Calculated properties

We ran PBEsol on orthorhombic Zn4BeSe3Te2 [Imm2] (uniaxially strained by -1.5% along [010], zero transverse strain) and found that its strain energy per atom is 1.804 meV/atom and its uniaxial normal stress (compression negative) is -1.671 GPa.

When tetragonal SnCd2SiAs4 [I-42m] (+1.2% strain applied along the [100] axis) is calculated with MACE-MPA-0 (machine-learned potential), the strain energy per atom is 0.367 meV/atom and the uniaxial normal stress (compression negative) is 0.370 GPa.